When tetragonal KMgLuN$_2$ (P-4m2, tetragonal) (under an applied pressure of 3 GPa) is calculated with PBEsol, the lattice constant a is 3.970 Å, the lattice parameter c is 6.018 Å, the mass per unit volume is 4.664 g/cm³, the ⟨d$_{NN}$⟩ is 2.320 Å and the average nearest-neighbor distance at the 4-coordinate Lu site is 2.172 Å.